## Pd3Cu2Au3 in Immm, orthorhombic
r2SCAN results
Pd 4d partial density of states at the Fermi level per eV per Pd atom: 0.26
Cu 3d partial density of states at the Fermi level per eV per Cu atom: 0.096
Au 5d partial density of states at the Fermi level per eV per Au atom: 0.086

## La2Ni7 in P63/mmc
r2SCAN results
La 5d partial density of states at the Fermi level per eV per La atom: 0.31
La 4f partial density of states at the Fermi level per eV per La atom: 0.041
Ni 3d partial density of states at the Fermi level per eV per Ni atom: 0.65

## PtAu2 in R-3m
r2SCAN results
Pt 5d partial density of states at the Fermi level per eV per Pt atom: 0.69
Au 5d partial density of states at the Fermi level per eV per Au atom: 0.084

## Co2RhAl8 in Immm, orthorhombic
r2SCAN results
Co 3d partial density of states at the Fermi level per eV per Co atom: 0.38
Rh 4d partial density of states at the Fermi level per eV per Rh atom: 0.16
Al 3p partial density of states at the Fermi level per eV per Al atom: 0.13

## Ba3Zr2O6 in I4/mmm
r2SCAN results
Ba 5d partial density of states at the Fermi level per eV per Ba atom: 0.068
Zr 4d partial density of states at the Fermi level per eV per Zr atom: 0.38
O 2p partial density of states at the Fermi level per eV per O atom: 0.011

## RhPtIn2 in P4/mmm, tetragonal
r2SCAN results
Pt 5d partial density of states at the Fermi level per eV per Pt atom: 0.21
Rh 4d partial density of states at the Fermi level per eV per Rh atom: 0.63
In 5s partial density of states at the Fermi level per eV per In atom: 0.043
In 5p partial density of states at the Fermi level per eV per In atom: 0.22

## ordered CaCu2Sn0.5Ge1.5 in P-4m2, tetragonal
r2SCAN results
Ca 3d partial density of states at the Fermi level per eV per Ca atom: 0.27
Cu 3d partial density of states at the Fermi level per eV per Cu atom: 0.14
Sn 5s partial density of states at the Fermi level per eV per Sn atom: 0.081
Sn 5p partial density of states at the Fermi level per eV per Sn atom: 0.33
Ge 4s partial density of states at the Fermi level per eV per Ge atom: 0.049
Ge 4p partial density of states at the Fermi level per eV per Ge atom: 0.50

## Pd2Pt3Ag in P-3m1, trigonal
r2SCAN results
Pd 4d partial density of states at the Fermi level per eV per Pd atom: 1.69
Pt 5d partial density of states at the Fermi level per eV per Pt atom: 1.28
Ag 4d partial density of states at the Fermi level per eV per Ag atom: 0.10

## ThCuAsO in P4/nmm, tetragonal
r2SCAN results
Th 6d partial density of states at the Fermi level per eV per Th atom: 0.023
Th 5f partial density of states at the Fermi level per eV per Th atom: 0.022
Cu 3d partial density of states at the Fermi level per eV per Cu atom: 0.020
As 4s partial density of states at the Fermi level per eV per As atom: 0.00
As 4p partial density of states at the Fermi level per eV per As atom: 0.042
O 2p partial density of states at the Fermi level per eV per O atom: 0.003

## SrNiPdSb2 in P4/nmm, tetragonal
r2SCAN results
Sr 4d partial density of states at the Fermi level per eV per Sr atom: 0.39
Ni 3d partial density of states at the Fermi level per eV per Ni atom: 0.82
Pd 4d partial density of states at the Fermi level per eV per Pd atom: 0.22
Sb 5s partial density of states at the Fermi level per eV per Sb atom: 0.051
Sb 5p partial density of states at the Fermi level per eV per Sb atom: 0.44

## Sr2Rh12Si7 in P-6
r2SCAN results
Sr 4d partial density of states at the Fermi level per eV per Sr atom: 0.22
Rh 4d partial density of states at the Fermi level per eV per Rh atom: 0.57
Si 3p partial density of states at the Fermi level per eV per Si atom: 0.25

## Hf2V3Ga4 in P21/c, monoclinic
r2SCAN results
Hf 5d partial density of states at the Fermi level per eV per Hf atom: 0.39
V 3d partial density of states at the Fermi level per eV per V atom: 0.49
Ga 4s partial density of states at the Fermi level per eV per Ga atom: 0.006
Ga 4p partial density of states at the Fermi level per eV per Ga atom: 0.094